First-principles data

RPBE on r2SCAN+rVV10 geometries run on capacitor stack at 0 V (film: wurtzite Al0.86B0.14N (0001), both electrodes: N-terminated WN (0001)), film thickness: 8 cation planes, alloy order: zigzag minority-cation chains, electrodes: NiAs-type WN strained to the film, interfaces: abrupt, single domain (remark: the same calculation in HSE06 missed its lab check; the electrode is strained by up to 5.5%; an electrode reconstructed) finished: electron injection barrier at the electrode from which the polarization points away = 3.75 eV, electron injection barrier at the electrode to which the polarization points = 4.20 eV, hole barrier Φh at the interface with negative bound polarization charge = 0.83 eV, Φp (P pointing toward the interface) = 0.38 eV
HSE06+D3(BJ)//r2SCAN+rVV10 run on Ge adatom on bare GaAs(110) (remark: not checked against measurements) finished: E_ads (vs. isolated atom, negative = bound) = -2.703 eV
HSE06 (relaxed in HSE06) + transition-state theory with r2SCAN prefactors run on two H trapped at one O vacancy in amorphous In–Ga–Zn–O with an In:Ga:Zn cation ratio of 3:2:1, per-site values, averaged (remark: a learned potential made the glass; not checked against measurements; in r2SCAN it would probably ionise first at some sites) finished: decimal logarithm of the per-second rate of the lowest-barrier step from two metal-bonded H to one metal-bonded H plus a hydroxyl group at 100 °C, charge 0 = -2.5, decimal logarithm of the per-second rate of the lowest-barrier step from two metal-bonded H to one metal-bonded H plus a hydroxyl group at 250 °C, charge 0 = 1.9, decimal logarithm of the per-second rate of the lowest-barrier step from two metal-bonded H to one metal-bonded H plus a hydroxyl group at 400 °C, charge 0 = 4.4
rev-vdW-DF2 run on C6H6 adsorbed on the Rh(100) surface finished: zero-point energy change on adsorption (ΔZPE) = -0.03 eV, adsorbate net charge from Bader charge analysis = -0.14 e, adsorption-induced work function shift Δφ for a surface area of 1.16 nm² per adsorbate = -0.84 eV, highest unscaled harmonic adsorbate frequency ω_max = 3069 cm⁻¹